Simulation summary

Sn substituting for Bi (site 2 of 2) in CuBi4Te7 (P-3m1) (1 in 12) was studied in r²SCAN+rVV10+SOC, where its electronic DOS in a window of about ±0.4 eV centered on the Fermi energy equals 0.460 states/eV per atom.